hexagonal KSrSb [P6_3/mmc] was studied in DFT-HSE06, where its calculated bandgap equals 1.07 eV.